formula  symmetry  functional  remark  alloy formation enthalpy from the R-3m parent compounds NaGaTe2 and KGaTe2 [meV per atom]
K2NaGa3Te6  C2/m  PET-MAD-S 1.6 (machine-learned potential)  doubtful: the cell and its end members may not have kept one structure  8.203